Relaxed structures from a DFT study of a neutral B atom on Ga's site in clean GaAs(001)-c(4×4)β

They can include metastable forms and reference structures, such as a clean host or a free molecule. Learned potentials proposed many of the starting structures, and made any amorphous part.

A slab (As62BGa47H12), relaxed in r2SCAN+rVV10 with the first 28 atoms held:
122
Lattice="11.2954 0 0 0 11.2954 0 0 0 32.5" pbc="T T F"
H 3.413 0.589 6
H 9.061 0.589 6
H 5.058 2.235 6
H 10.706 2.235 6
H 0.589 3.413 6
H 6.237 3.413 6
H 3.413 6.237 6
H 9.061 6.237 6
H 5.058 7.882 6
H 10.706 7.882 6
H 0.589 9.061 6
H 6.237 9.061 6
As 4.236 1.412 6.994
As 9.883 1.412 6.994
As 1.412 4.236 6.994
As 7.06 4.236 6.994
As 4.236 7.06 6.994
As 9.883 7.06 6.994
As 1.412 9.883 6.994
As 7.06 9.883 6.994
Ga 0 0 8.406
Ga 5.648 0 8.406
Ga 2.824 2.824 8.406
Ga 8.472 2.824 8.406
Ga 0 5.648 8.406
Ga 5.648 5.648 8.406
Ga 2.824 8.472 8.406
Ga 8.472 8.472 8.406
As 1.412 1.377 9.822
As 7.07 1.373 9.812
As 4.197 4.246 9.814
As 9.855 4.242 9.82
As 1.426 7.018 9.816
As 7.066 7.031 9.819
As 4.201 9.884 9.82
As 9.842 9.897 9.818
Ga 5.61 2.783 11.189
Ga 11.256 2.786 11.228
Ga 8.401 5.577 11.244
Ga 5.609 8.433 11.225
Ga 11.259 8.433 11.188
Ga 2.746 11.216 11.247
Ga 2.751 5.57 11.263
Ga 8.393 11.225 11.264
As 4.187 1.359 12.597
As 9.8 1.38 12.644
As 6.999 4.174 12.638
As 4.203 6.978 12.641
As 9.837 7.013 12.601
As 1.349 9.814 12.649
As 1.378 4.16 12.687
As 6.98 9.852 12.685
Ga 11.23 5.598 14.031
Ga 2.789 8.405 14.031
Ga 8.423 8.414 14.022
Ga 11.23 11.253 14.022
Ga 5.571 0.004 14.087
Ga 2.832 2.748 14.078
Ga 8.37 2.78 14.089
Ga 5.598 5.545 14.081
As 1.359 1.354 15.432
As 1.389 6.974 15.417
As 7.009 7.004 15.436
As 9.797 9.861 15.415
As 9.825 4.187 15.455
As 4.182 9.826 15.455
As 6.843 1.516 15.57
As 4.339 4.021 15.566
Ga 2.815 0.002 16.844
Ga 8.366 0.004 16.807
B 5.587 2.766 16.804
Ga 2.813 5.527 16.806
Ga 11.253 8.431 16.788
Ga 11.249 2.765 16.851
Ga 8.352 5.548 16.852
Ga 5.606 8.408 16.86
As 4.342 1.54 18.067
As 6.814 3.994 18.062
As 9.83 1.324 18.229
As 1.389 4.178 18.236
As 4.144 6.982 18.222
As 9.841 7.008 18.198
As 1.35 9.858 18.214
As 7.035 9.856 18.23
Ga 8.346 2.733 19.545
Ga 5.608 0.03 19.553
Ga 2.836 2.774 19.622
Ga 5.495 5.451 19.556
Ga 11.259 5.605 19.601
Ga 2.737 8.424 19.605
Ga 8.511 8.486 19.609
Ga 11.25 11.239 19.677
As 7.001 6.96 20.747
As 9.848 4.111 20.892
As 4.12 9.937 20.907
As 1.401 1.363 21.021
As 7.005 1.359 21.07
As 1.353 7.011 21.061
As 4.151 4.143 21.184
As 9.872 9.857 21.178
Ga 8.409 5.585 22.11
Ga 5.594 8.414 22.053
Ga 11.241 2.766 22.435
Ga 2.568 5.495 22.549
Ga 2.77 11.253 22.5
Ga 8.525 0.14 22.552
Ga 5.491 2.565 22.569
Ga 0.149 8.519 22.569
As 9.703 6.937 23.643
As 4.308 7.077 23.619
As 6.947 9.687 23.615
As 7.069 4.3 23.656
As 4.095 1.26 24.104
As 9.945 1.448 24.06
As 1.248 4.08 24.051
As 1.457 9.925 24.093
As 6.089 6.105 25.08
As 7.909 7.911 25.081
As 5.229 10.615 25.148
As 8.816 3.364 25.158
As 10.636 5.202 25.157
As 3.39 8.794 25.155

A slab (As62BGa47H12), relaxed in r2SCAN+rVV10 with the first 28 atoms held:
122
Lattice="11.2954 0 0 0 11.2954 0 0 0 32.5" pbc="T T F"
H 3.413 0.589 6
H 9.061 0.589 6
H 5.058 2.235 6
H 10.706 2.235 6
H 0.589 3.413 6
H 6.237 3.413 6
H 3.413 6.237 6
H 9.061 6.237 6
H 5.058 7.882 6
H 10.706 7.882 6
H 0.589 9.061 6
H 6.237 9.061 6
As 4.236 1.412 6.994
As 9.883 1.412 6.994
As 1.412 4.236 6.994
As 7.06 4.236 6.994
As 4.236 7.06 6.994
As 9.883 7.06 6.994
As 1.412 9.883 6.994
As 7.06 9.883 6.994
Ga 0 0 8.406
Ga 5.648 0 8.406
Ga 2.824 2.824 8.406
Ga 8.472 2.824 8.406
Ga 0 5.648 8.406
Ga 5.648 5.648 8.406
Ga 2.824 8.472 8.406
Ga 8.472 8.472 8.406
As 1.423 1.373 9.808
As 7.08 1.369 9.824
As 9.848 4.244 9.811
As 4.193 4.256 9.826
As 1.426 7.011 9.825
As 7.068 7.024 9.81
As 4.197 9.895 9.807
As 9.835 9.898 9.827
Ga 5.615 2.789 11.189
Ga 11.26 2.783 11.189
Ga 8.397 5.573 11.242
Ga 5.607 8.437 11.186
Ga 11.255 8.429 11.189
Ga 2.75 11.221 11.246
Ga 2.748 5.573 11.301
Ga 8.397 11.223 11.301
As 4.19 1.362 12.597
As 9.878 1.367 12.642
As 7.001 4.177 12.646
As 9.83 7.006 12.602
As 4.189 7.057 12.638
As 1.35 9.818 12.641
As 1.345 4.129 12.685
As 6.951 9.819 12.681
Ga 8.442 2.777 14.032
Ga 5.594 5.618 14.024
Ga 11.22 5.588 14.031
Ga 8.413 8.403 14.024
Ga 2.782 2.7 14.076
Ga 2.783 8.474 14.082
Ga 0.003 11.248 14.077
Ga 5.523 11.248 14.081
As 7.011 1.356 15.401
As 4.18 4.188 15.401
As 1.362 7.002 15.401
As 9.825 9.833 15.401
As 9.852 4.162 15.471
As 6.981 7.033 15.453
As 1.521 1.198 15.59
As 4.025 9.99 15.608
Ga 5.531 2.707 16.782
Ga 2.759 5.583 16.8
Ga 0.016 8.486 16.781
B 2.763 11.245 16.84
Ga 8.422 11.247 16.8
Ga 0.009 2.713 16.86
Ga 8.404 5.602 16.862
Ga 5.551 8.467 16.868
As 4.018 1.223 18.062
As 1.495 9.995 18.066
As 9.832 1.326 18.231
As 6.947 4.116 18.207
As 1.39 4.18 18.238
As 4.148 6.981 18.223
As 9.896 7.065 18.2
As 7.031 9.863 18.23
Ga 2.765 2.703 19.624
Ga 8.401 2.744 19.604
Ga 5.51 5.499 19.607
Ga 11.265 5.613 19.604
Ga 2.753 8.477 19.552
Ga 8.516 8.499 19.607
Ga 0.012 11.249 19.623
Ga 5.533 11.261 19.553
As 7.014 6.998 20.784
As 9.891 4.121 20.94
As 6.961 1.354 21.023
As 1.363 7.051 21.022
As 4.114 9.898 20.966
As 1.362 1.354 21.076
As 4.142 4.105 21.138
As 9.908 9.87 21.138
Ga 8.417 5.593 22.12
Ga 5.603 8.41 22.109
Ga 8.517 0.149 22.499
Ga 11.243 2.77 22.494
Ga 2.567 5.495 22.499
Ga 2.762 11.248 22.528
Ga 5.485 2.562 22.562
Ga 0.155 8.527 22.561
As 4.313 7.05 23.634
As 6.962 9.699 23.636
As 7.065 4.302 23.653
As 9.709 6.947 23.651
As 4.1 1.263 24.115
As 9.901 1.446 24.062
As 1.271 4.111 24.063
As 1.453 9.911 24.116
As 6.099 6.096 25.095
As 7.916 7.912 25.094
As 8.802 3.376 25.163
As 10.636 5.21 25.162
As 3.395 8.781 25.161
As 5.23 10.617 25.161

A slab (As62BGa47H12), relaxed in r2SCAN+rVV10 with the first 28 atoms held:
122
Lattice="11.2954 0 0 0 11.2954 0 0 0 32.5" pbc="T T F"
H 3.413 0.589 6
H 9.061 0.589 6
H 5.058 2.235 6
H 10.706 2.235 6
H 0.589 3.413 6
H 6.237 3.413 6
H 3.413 6.237 6
H 9.061 6.237 6
H 5.058 7.882 6
H 10.706 7.882 6
H 0.589 9.061 6
H 6.237 9.061 6
As 4.236 1.412 6.994
As 9.883 1.412 6.994
As 1.412 4.236 6.994
As 7.06 4.236 6.994
As 4.236 7.06 6.994
As 9.883 7.06 6.994
As 1.412 9.883 6.994
As 7.06 9.883 6.994
Ga 0 0 8.406
Ga 5.648 0 8.406
Ga 2.824 2.824 8.406
Ga 8.472 2.824 8.406
Ga 0 5.648 8.406
Ga 5.648 5.648 8.406
Ga 2.824 8.472 8.406
Ga 8.472 8.472 8.406
As 1.423 1.371 9.806
As 7.057 1.404 9.831
As 4.196 4.247 9.808
As 9.815 4.257 9.826
As 1.454 7.01 9.831
As 7.072 7.02 9.8
As 4.211 9.859 9.829
As 9.846 9.897 9.812
Ga 5.605 2.838 11.231
Ga 11.247 2.789 11.167
Ga 5.615 8.375 11.223
Ga 11.27 8.431 11.175
Ga 2.755 11.21 11.233
Ga 8.392 11.234 11.243
Ga 2.799 5.57 11.297
Ga 8.347 5.578 11.282
As 4.19 1.359 12.583
As 9.811 1.404 12.591
As 1.336 4.167 12.627
As 9.836 7.009 12.577
As 1.382 9.79 12.636
As 6.987 9.815 12.624
As 4.352 6.856 12.742
As 6.843 4.334 12.774
Ga 2.829 2.813 13.99
Ga 8.377 2.831 14.014
B 5.593 5.599 13.995
Ga 11.221 5.598 14.009
Ga 8.367 8.349 13.988
Ga 2.843 8.362 14.016
Ga 5.579 11.239 14.011
Ga 11.24 11.256 13.991
As 4.34 4.347 15.223
As 6.847 6.84 15.249
As 1.389 1.382 15.394
As 7.011 1.356 15.385
As 9.824 4.187 15.438
As 1.36 7.005 15.386
As 4.179 9.831 15.438
As 9.8 9.807 15.36
Ga 5.597 2.825 16.713
Ga 2.82 5.592 16.721
Ga 11.259 2.762 16.821
Ga 8.34 5.592 16.782
Ga 5.596 8.346 16.773
Ga 11.241 8.434 16.764
Ga 8.428 11.236 16.771
Ga 2.755 11.254 16.831
As 9.837 1.321 18.203
As 4.185 1.43 18.162
As 6.976 4.146 18.212
As 1.429 4.184 18.168
As 4.149 6.979 18.205
As 9.82 7.028 18.151
As 1.317 9.834 18.211
As 7.025 9.819 18.157
Ga 11.265 5.6 19.534
Ga 5.598 11.267 19.535
Ga 8.417 2.736 19.59
Ga 5.507 5.51 19.604
Ga 2.738 8.415 19.591
Ga 8.498 8.497 19.586
Ga 2.775 2.773 19.657
Ga 11.24 11.243 19.673
As 7.007 7.006 20.787
As 9.911 4.119 20.915
As 4.117 9.912 20.916
As 7.001 1.34 21.032
As 1.341 7.001 21.032
As 1.363 1.363 21.053
As 4.144 4.145 21.174
As 9.858 9.86 21.168
Ga 8.43 5.592 22.097
Ga 5.593 8.431 22.097
Ga 8.514 0.145 22.546
Ga 5.493 2.556 22.541
Ga 11.251 2.771 22.491
Ga 2.555 5.493 22.542
Ga 0.146 8.515 22.545
Ga 2.77 11.25 22.492
As 7.073 4.298 23.629
As 9.705 6.942 23.647
As 4.298 7.073 23.627
As 6.941 9.706 23.648
As 4.094 1.265 24.09
As 9.919 1.452 24.076
As 1.265 4.094 24.091
As 1.451 9.918 24.078
As 6.088 6.089 25.068
As 7.904 7.904 25.086
As 8.795 3.377 25.16
As 10.626 5.209 25.168
As 3.377 8.795 25.16
As 5.208 10.627 25.168

A slab (As62BGa47H12), relaxed in r2SCAN+rVV10 with the first 28 atoms held:
122
Lattice="11.2954 0 0 0 11.2954 0 0 0 32.5" pbc="T T F"
H 3.413 0.589 6
H 9.061 0.589 6
H 5.058 2.235 6
H 10.706 2.235 6
H 0.589 3.413 6
H 6.237 3.413 6
H 3.413 6.237 6
H 9.061 6.237 6
H 5.058 7.882 6
H 10.706 7.882 6
H 0.589 9.061 6
H 6.237 9.061 6
As 4.236 1.412 6.994
As 9.883 1.412 6.994
As 1.412 4.236 6.994
As 7.06 4.236 6.994
As 4.236 7.06 6.994
As 9.883 7.06 6.994
As 1.412 9.883 6.994
As 7.06 9.883 6.994
Ga 0 0 8.406
Ga 5.648 0 8.406
Ga 2.824 2.824 8.406
Ga 8.472 2.824 8.406
Ga 0 5.648 8.406
Ga 5.648 5.648 8.406
Ga 2.824 8.472 8.406
Ga 8.472 8.472 8.406
As 1.387 1.388 9.83
As 7.072 1.372 9.806
As 4.228 4.233 9.833
As 9.844 4.248 9.801
As 1.426 7.022 9.809
As 7.081 6.991 9.826
As 4.195 9.895 9.804
As 9.834 9.926 9.833
Ga 5.664 2.779 11.231
Ga 11.199 2.792 11.226
Ga 2.759 5.57 11.243
Ga 5.612 8.424 11.164
Ga 11.257 8.444 11.175
Ga 2.739 11.225 11.233
Ga 8.401 5.523 11.283
Ga 8.393 11.274 11.297
As 4.188 1.361 12.583
As 1.342 4.167 12.628
As 4.226 6.99 12.589
As 9.834 7.012 12.577
As 1.323 9.848 12.636
As 6.988 9.81 12.624
As 9.678 1.53 12.745
As 7.157 4.02 12.775
Ga 5.637 -0.001 13.998
Ga 11.186 0.013 14.009
Ga 2.774 2.756 14.004
B 8.421 2.773 14.001
Ga 11.167 5.543 13.995
Ga 5.648 5.553 14.007
Ga 2.791 8.416 14
Ga 8.422 8.404 14.002
As 7.171 1.515 15.225
As 9.661 4.024 15.265
As 1.363 1.352 15.416
As 4.18 4.187 15.384
As 1.335 6.977 15.363
As 7.008 7.003 15.419
As 9.828 9.831 15.385
As 4.208 9.857 15.417
Ga 8.433 0.012 16.721
Ga 5.649 2.772 16.714
Ga 11.186 2.757 16.765
Ga 8.396 5.536 16.782
Ga 2.748 5.586 16.773
Ga 5.601 8.419 16.829
Ga 11.257 8.417 16.766
Ga 2.77 11.238 16.832
As 9.832 1.327 18.214
As 4.22 1.396 18.164
As 6.977 4.145 18.212
As 1.345 4.172 18.167
As 4.143 6.984 18.195
As 9.858 6.99 18.153
As 1.328 9.824 18.212
As 7.035 9.902 18.158
Ga 8.502 8.499 19.538
Ga 8.413 2.741 19.601
Ga 2.768 2.768 19.613
Ga 5.502 5.514 19.594
Ga 11.262 5.595 19.585
Ga 2.744 8.41 19.6
Ga 5.602 11.274 19.586
Ga 11.244 11.238 19.665
As 7.007 7.021 20.761
As 9.896 4.118 20.943
As 4.119 9.902 20.935
As 1.371 1.361 21.037
As 7.004 1.355 21.059
As 1.352 7 21.052
As 9.858 9.849 21.149
As 4.13 4.143 21.15
Ga 8.414 5.607 22.097
Ga 5.599 8.422 22.103
Ga 8.523 0.136 22.544
Ga 5.479 2.569 22.544
Ga 11.258 2.763 22.49
Ga 2.563 5.485 22.549
Ga 0.142 8.518 22.546
Ga 2.765 11.252 22.493
As 7.058 4.312 23.629
As 9.7 6.946 23.648
As 4.306 7.065 23.635
As 6.945 9.703 23.651
As 4.087 1.27 24.091
As 9.926 1.442 24.077
As 1.267 4.088 24.093
As 1.446 9.922 24.08
As 8.791 3.371 25.143
As 6.092 6.095 25.087
As 7.908 7.909 25.097
As 10.622 5.203 25.159
As 3.376 8.797 25.155
As 5.207 10.63 25.164

A slab (As62BGa47H12), relaxed in r2SCAN+rVV10 with the first 28 atoms held:
122
Lattice="11.2954 0 0 0 11.2954 0 0 0 32.5" pbc="T T F"
H 3.413 0.589 6
H 9.061 0.589 6
H 5.058 2.235 6
H 10.706 2.235 6
H 0.589 3.413 6
H 6.237 3.413 6
H 3.413 6.237 6
H 9.061 6.237 6
H 5.058 7.882 6
H 10.706 7.882 6
H 0.589 9.061 6
H 6.237 9.061 6
As 4.236 1.412 6.994
As 9.883 1.412 6.994
As 1.412 4.236 6.994
As 7.06 4.236 6.994
As 4.236 7.06 6.994
As 9.883 7.06 6.994
As 1.412 9.883 6.994
As 7.06 9.883 6.994
Ga 0 0 8.406
Ga 5.648 0 8.406
Ga 2.824 2.824 8.406
Ga 8.472 2.824 8.406
Ga 0 5.648 8.406
Ga 5.648 5.648 8.406
Ga 2.824 8.472 8.406
Ga 8.472 8.472 8.406
As 1.424 1.372 9.802
As 7.035 1.387 9.833
As 4.196 4.248 9.808
As 9.876 4.233 9.826
As 1.432 6.991 9.831
As 7.073 7.022 9.804
As 4.186 9.926 9.826
As 9.843 9.894 9.812
Ga 0.015 2.78 11.222
Ga 5.553 2.79 11.234
Ga 8.407 5.569 11.231
Ga 5.608 8.444 11.163
Ga 11.261 8.423 11.177
Ga 8.385 11.227 11.242
Ga 2.752 5.524 11.293
Ga 2.746 11.272 11.288
As 9.838 1.375 12.582
As 7 4.172 12.626
As 4.195 7.021 12.578
As 9.863 6.979 12.589
As 1.352 9.815 12.627
As 6.958 9.841 12.633
As 4.025 1.516 12.744
As 1.499 4.012 12.776
Ga 0 0.015 13.988
B 2.769 2.763 13.994
Ga 8.434 2.774 14.012
Ga 11.279 5.541 14.014
Ga 5.534 5.551 13.991
Ga 2.793 8.415 14.01
Ga 8.42 8.404 13.992
Ga 5.526 11.291 14.017
As 1.524 1.516 15.248
As 4.016 4.022 15.219
As 7.01 1.353 15.386
As 9.825 4.19 15.438
As 1.362 7.003 15.386
As 6.982 6.976 15.398
As 4.185 9.829 15.44
As 9.852 9.859 15.36
Ga 5.526 2.755 16.711
Ga 2.751 5.519 16.721
Ga 2.771 0.012 16.775
Ga 0.017 2.776 16.768
Ga 8.396 5.606 16.838
Ga 5.613 8.4 16.832
Ga 11.248 8.438 16.763
Ga 8.434 11.241 16.773
As 9.875 1.332 18.162
As 4.182 1.392 18.215
As 6.937 4.141 18.158
As 1.39 4.178 18.221
As 4.145 6.938 18.152
As 9.861 7.04 18.195
As 1.331 9.872 18.167
As 7.038 9.856 18.204
Ga 8.413 2.741 19.534
Ga 2.744 8.41 19.534
Ga 5.503 5.503 19.588
Ga 11.263 5.605 19.591
Ga 8.505 8.501 19.604
Ga 5.603 11.264 19.592
Ga 2.771 2.767 19.674
Ga 11.245 11.247 19.658
As 7.001 6.999 20.778
As 9.88 4.111 20.915
As 4.111 9.879 20.915
As 7.022 1.361 21.033
As 1.363 7.02 21.033
As 1.357 1.355 21.061
As 4.149 4.148 21.175
As 9.87 9.869 21.17
Ga 8.412 5.586 22.104
Ga 5.589 8.412 22.102
Ga 8.523 0.153 22.549
Ga 5.504 2.565 22.542
Ga 11.235 2.766 22.486
Ga 2.566 5.503 22.542
Ga 0.155 8.523 22.548
Ga 2.766 11.232 22.487
As 9.706 6.943 23.635
As 4.306 7.067 23.65
As 6.944 9.705 23.636
As 7.068 4.304 23.652
As 4.101 1.256 24.07
As 9.921 1.453 24.09
As 1.257 4.099 24.071
As 1.454 9.918 24.092
As 6.1 6.1 25.093
As 7.917 7.915 25.082
As 8.802 3.384 25.17
As 10.631 5.218 25.161
As 3.386 8.8 25.169
As 5.219 10.63 25.161
